Calculated properties

[hybrid DFT (HSE06)] wurtzite gallium(III) nitride, Co at an interstitial site, charge +1, spin 1, about C3v symmetry, nucleus: Ga with 4 N at 1.94 to 1.95 Å, 4.06 Å from the atom with the most spin, mean of 3 alike (remark: the isotropic part lacks core polarization): ⁶⁹Ga A-tensor eigenvalue of least magnitude = 40.6 MHz, gallium-69 hyperfine parameter along the principal axis of second-strongest coupling = 40.6 MHz, gallium-69 hyperfine parameter along the principal axis of strongest coupling = 47.7 MHz